Calculated properties

PBE predicts that Cd substituting for In (site 1 of 2) in GaInAs2 (P3m1) (1 in 8) (remark: doubtful: it includes the strain energy of another functional's geometry) has a substitution energy of 0.61 eV. MACE-MPA-0 (machine-learned potential) gives Ba$_3$Zr$_2$SnO$_9$ (P$\bar{3}$m1) a shear modulus (VRH average) of 83.61 GPa, a Young's modulus E in the Hill approximation of 209.9 GPa, a largest normal-mode wavenumber at the simulation cell's Brillouin-zone center of 724.0 cm-1, a formation energy referenced to the Pm$\bar{3}$m phases of BaSnO$_3$ and BaZrO$_3$ of -13.99 meV per atom, a Poisson's ratio from the Hill-averaged bulk and shear moduli of 0.255 and a polycrystalline longitudinal sound velocity of 6.371 km s⁻¹. PBE predicts that MoMn(1 0 0) surface (Cmmm) (6.2 Å film) has a magnetic moment of 1.25 μB/atom. PBE gives a neutral Si vacancy (V$_\text{Si}$) (next to 2 Ge and 2 Si) in ordered Si$_{0.5}$Ge$_{0.5}$ (Cm) (36-atom cell) a mean outward NN displacement Δr around the defect of -0.160 Å and a largest displacement magnitude among host-lattice atoms of 0.314 Å. PBEsol predicts that a neutral Si vacancy (Vac$_\text{Si}$) (next to 4 Si, 6 Ti and 2 V) in Ti$_5$V$_3$Si$_8$ (Cmmm) (32-atom cell) has an electronic density of states near the Fermi level (within about 0.4 eV) of 0.753 states/eV per atom. PW91 gives TiGeO$_4$(0 1 0) surface (Cmmm) (9.6 Å film) an ionization potential of 7.49 eV. r²SCAN predicts that an isolated sheet of ordered In$_{0.5}$Ga$_{0.5}$Se$_{0.5}$Te$_{0.5}$ (P3m1) (1 layer) (remark: doubtful: it includes the strain energy of another functional's geometry) has a formation energy of -0.55 eV atom⁻¹. r²SCAN+D3(BJ)-ATM predicts that an isolated sheet of Hf$_2$ZrSe$_6$ (R$\bar{3}$) (1 layer) has a cleavage energy of 0.27 J/m^2. HSE06@PBE predicts that ordered Sn$_{0.5}$Si$_{0.5}$O$_2$(0 1 0) surface (Cmmm) (6.4 Å film) has an ionization potential of 8.87 eV. rev-vdW-DF2 predicts that a sheet of NbSeTe (P63mc) (3 layers) has an electronic density of states near the Fermi level (within about 0.2 eV) of 1.031 states/eV per atom. PBEsol+D3(BJ) predicts that AgAl (P2/m) has a calculated bandgap energy of 0.00 eV. HSE06@PBE gives the (11-20) surface of hexagonal LiO (P63/mmc) (4.7 Å film) an E$_{vac}$ − E$_{CBM}$ of 1.69 eV. PBE predicts that BaSbCl(0 1 0) surface (Cc) (5.3 Å film) (remark: doubtful: the cells may differ in a second way, such as a distortion that only some of them made, so their differences needn't come from the stated change) has a work function φ of 3.51 eV. PBE+D3(BJ) predicts that an isolated sheet of BiVS$_2$Se$_2$ (Pm) (1 layer) has a cleavage energy of 0.48 J/m^2. PBEsol gives InCu$_3$O$_2$ (P2) a mean atomic volume of 15.1 Å^3/atom. PET-OMAD-S (machine-learned potential) predicts that the (001) surface of rock-salt ZrN (Fm-3m) (6.9 Å film) has a surface energy of 1.43 J/m^2.